Calculated properties

| Crystal | Symmetry | Case | Method | Remark | Result |
|---|---|---|---|---|---|
| dissociation of adsorbed AlH(CH3)2 into adsorbed AlH(CH3) and CH3 on Al-terminated θ-CuAl2(001) with 6.8 preadsorbed CH3 per nm² | - | 1.46 nm² surface supercell | r2SCAN+rVV10//rev-vdW-DF2 | the same calculation in rev-vdW-DF2 missed its lab check on clean surfaces' barriers; the saddle has no imaginary mode on a rigid slab; the surface itself rearranges; the layer rearranges into a higher form than its reference, and a lower one may exist | transition-state energy relative to the gas-phase reactant -0.76 eV; difference in gas-referenced transition-state energy between the covered and clean surfaces (covered − clean) 0.85 eV |
| germanium (Ge) | - | pair made of a nitrogen substitutional and a silicon substitutional, μ_tot(q = 0) = 1 μB, μ_tot(q = -1) = 0 μB | DFT-r2SCAN | such barriers missed their lab check, and real ones can be far lower | ΔE_b for hole capture, q = -1 (classical, from potential energy curves along the configuration coordinate) 0.02 eV |
| gaseous ZrCl3(py) | - | name: trichloro(pyridine)zirconium | ωB97M-V//ωB97X-D3(BJ) | not checked against measurements | AEA (anion rearranges) 2.18 eV |
| monoclinic HfO2 | P21/c | Nb on Hf's site next to a vacancy of O, on the O site with 4 Hf neighbours at a mean 2.20 Å, net spin 2 μB at charge -1 and 1 μB at charge -2 | DD-r2SCAN | - | (2−/1−) CTL above the VBM 5.98 eV; (2−/1−) CTL below the CBM 0.60 eV |
| HfZrO4 | P21 | interstitial F, an ordered alloy | G₀W₀@r2SCAN + r2SCAN relaxation energies | a lower state may be missing; the guest may have taken a host atom's site; a charge may not be stable; the carriers may be the host's own; the host's gap may be too narrow; the carriers probably lie mostly on the host's atoms; not converged with the cell's size; not checked against measurements | (2+/3+) CTL above the VBM 0.33 eV |
| amorphous In-Ga oxide (In:Ga = 1:1) | - | Ga atom (neighbours O at 1.81, 1.84 and 1.92 Å; H at 1.60 Å; nearest metal Ga at 2.93 Å; 1.6 Å from the defect) at an O vacancy holding two H (charge 0; as two H on metals; the missing O was bonded to 1 In and 2 Ga; nearest metals Ga at 1.8 Å, In at 2.1 Å, Ga at 2.9 Å, Ga at 3.0 Å and Ga at 3.3 Å) | LAK on r2SCAN geometries | such values missed their lab check; a learned potential made the glass; includes a lasting rearrangement of the glass | ⁷¹Ga quadrupole coupling constant (C_Q) -18.0 MHz; quadrupole asymmetry parameter η 0.70 |
| CuAu-ordered GaAlAs2 | - | lithium interstitial defect, ordered alloy | DD-RSH-CAM + a hydrogenic model with r2SCAN's band mass | a lower state may be missing; this method missed its lab check | (0/1+) CTL above the VBM 2.02 eV; (0/1+) CTL below the CBM 0.02 eV |
| amorphous InGaZnO4 with a low mass density of 5.53 g cm⁻³ | - | O vacancy (charge +1; the missing O was bonded to 2 Ga and 2 Zn; nearest metals Zn at 1.8 Å, Ga at 2.1 Å, Ga at 2.4 Å, Zn at 2.6 Å and Ga at 3.1 Å) | LAK on r2SCAN geometries | not checked against measurements; a learned potential made the glass; this form is never the stable one in HSE06 | standard deviation of the full EPR spectrum due to In, Ga and H hyperfine splittings 57.1 mT; RMS field spread σ_B of the whole In, Ga and H EPR hyperfine pattern about its center of gravity (largest single-nucleus contribution excluded) 2.6 mT; spin delocalization (participation ratio, fraction of the ~170-atom cell) 0.042 |
| bare Ru(0001) surface | - | reaction Ru(C6H6)(chd) → Ru(chd)* + C6H6* (Ru(C6H6)(chd) = (benzene)(1,3-cyclohexadiene)ruthenium) at a full inhibitor layer of (dimethylamino)trimethylsilane (bound by SiMe3(NMe2) → SiC5H14N* + ½ H2; 1.9 per nm²), 1.57 nm² slab cell, gas phase at 10 Pa | transition-state theory on optB88-vdW//r2SCAN+rVV10 | not checked against measurements; from a constrained structure, not a true saddle; the inhibitors move aside, over an unknown barrier; the product can fall back, so it assumes a further step that takes 1 s; the top may be a constrained point on the way into the layer; with estimated vibrations | log10 of the net rate per site in s⁻¹ at 150 °C, ignoring competing reactions -1.8; log10 of the net rate per site in s⁻¹ at 250 °C, ignoring competing reactions -3.7; log10 of the net rate per site in s⁻¹ at 350 °C, ignoring competing reactions -5.4 |
| SiH2F2* -> SiH2F* + F* on δ-Ni2Si(100) with Ni termination, in the b < a < c setting | - | - | harmonic transition-state theory on rev-vdW-DF2 | this method missed its lab check on barriers; it probably has a faster way to split | log10 of the forward rate coefficient in s⁻¹ at 200 °C 2.4; log10 of the forward rate coefficient in s⁻¹ at 300 °C 4.1; log10 of the forward rate coefficient in s⁻¹ at 400 °C 5.4; 300 °C reverse rate constant per site at unit coverages, log10(k/s⁻¹) 7.8; log10 of the probability of reaction per surface impingement from the gas at 300 °C 0.0 |
| amorphous Si3N4 with 4.3 NH2 and 4.3 NH per nm² | - | reaction N-H* + Ru(EtCp)(NC4H4) → N-Ru(EtCp)* + pyrrole (Ru(EtCp)(NC4H4) = (ethylcyclopentadienyl)(pyrrolyl)ruthenium), 1.16 nm² cell | r2SCAN+rVV10 | not checked against measurements; its edge-sharing tetrahedra may be unusually reactive; one patch of a glass that a learned potential made; the slab has a lower form | energy of the adsorbed products relative to the separated reactants 0.21 eV; reaction energy including product desorption, relative to the separated reactants 1.52 eV; by-product desorption energy 1.31 eV |
| gas-phase protolysis Rh(CH2CHCHCH2)Cp + HCOOH → Rh(CH2CHCHCH2)(HCOO) + CpH | - | - | transition-state theory with Eckart tunneling on PBE0-D3(BJ)//ωB97X-D3(BJ) | the same calculation in ωB97M-V missed its lab check on rates | log10 of the high-pressure-limit rate constant (cm³ molecule⁻¹ s⁻¹) at 100 °C -29.9; log10 of the high-pressure-limit rate constant (cm³ molecule⁻¹ s⁻¹) at 200 °C -26.7; log10 of the high-pressure-limit rate constant (cm³ molecule⁻¹ s⁻¹) at 300 °C -24.6; log10 of the high-pressure-limit rate constant (cm³ molecule⁻¹ s⁻¹) at 400 °C -23.0 |
| the Σ5 (210)[001] symmetric tilt grain boundary in fcc Al | - | pulled along its normal at 0 K with the lateral lattice held, 32-site bicrystal 4.0 Å across at its narrowest with boundaries 15 Å apart, 450 eV cutoff | DFT-r2SCAN | not checked against measurements; usually a few % past an instability | ideal tensile strength (maximum normal stress) 10.8 GPa |
| gaseous HfEt | - | name: ethylhafnium | binary-encounter-Bethe (BEB) theory on Hartree-Fock orbitals with an ωB97M-V threshold | not checked against measurements; its ionization threshold is unsure; Hartree-Fock's electronic state may differ from DFT's | electron-impact TICS at 8 eV 0.819 Å²; electron-impact TICS at 10 eV 2.11 Å²; electron-impact TICS at 12 eV 3.38 Å²; electron-impact TICS at 15 eV 5.04 Å²; electron-impact TICS at 20 eV 7.57 Å²; electron-impact TICS at 30 eV 10.5 Å² |
| diamond (carbon) | - | oxygen substitutional, q = -1, 1 unpaired spin, defect density 1e20 cm⁻³, without phonon-carrier scattering | PBEsol (partly with r2SCAN force constants) + T-matrix and Boltzmann transport | the same calculation in r2SCAN missed its lab check on dopants that give free carriers; leaves out scattering by the defect's spin or reorientation; rough, as its spin state depends on the k-points | average inverse relaxation time for phonon-defect scattering at 4 THz 0.61 ns⁻¹; average inverse relaxation time for phonon-defect scattering at 6 THz 4.7 ns⁻¹; average inverse relaxation time for phonon-defect scattering at 8 THz 89 ns⁻¹; average inverse relaxation time for phonon-defect scattering at 12 THz 230 ns⁻¹; average inverse relaxation time for phonon-defect scattering at 16 THz 130 ns⁻¹; average inverse relaxation time for phonon-defect scattering at 24 THz 110 ns⁻¹ |
| amorphous indium gallium zinc oxide with an atomic ratio of In:Ga:Zn = 4:2:3 | - | defect-free, melt-quenched sample 1 | HSE06 ΔSCF on r2SCAN geometries | such values missed their lab check; a learned potential made the glass | Δ[E_B(O 1s) − E_B(In 3d)] (mean binding energies, relative to crystalline In2O3) -0.04 eV; average O 1s − Ga 2p core-level binding energy difference minus that of crystalline β-Ga2O3 -0.38 eV; Δ[E_B(O 1s) − E_B(Zn 2p)] (mean binding energies, relative to crystalline ZnO) -0.25 eV |